Q: What does BEEF-vdW give for Li₄O₄Rh [I4/m, no. 87]?
A: The magnetization M is 0.33 μ_B/atom.

Task: estimate the DFT-HSE06 result for CoLaPt₃Rh [Imma, no. 74] (remark: not the ground state).
Answer: magnetization M 0.47 μ_B/atom

Q: What does DFT-PBEsol give for Al₅Co₃GeMn₃ [Cmm2, no. 35]?
A: The magnetization M is 0.53 μ_B/atom.

Q: What does DFT-HSE06 give for IrCuO4 [Cmmm] (remark: doubtful: the run may have ended in a false, metastable or unconverged electronic or spin state)?
A: The magnetization M is 0.18 μ_B/atom.